Q: What does r²SCAN+U give for perovskite NaMnF3?
A: The mean Bader charge (Na) is 0.91 e, the mean Bader charge (Mn) is 1.64 e and the mean Bader charge (F) is -0.85 e.

Task: estimate the DFT (r2SCAN) result for Ta2NbMo (P4/mmm).
Answer: electrons per atom (filled shells, Ta 5d) 3.9, band centre from the Fermi level (filled shells, Ta 5d) -1.84 eV, electrons per atom (filled shells, Nb 4d) 4.3, band centre from the Fermi level (filled shells, Nb 4d) -1.70 eV, electrons per atom (filled shells, Mo 4d) 5.3 and band centre from the Fermi level (filled shells, Mo 4d) -1.95 eV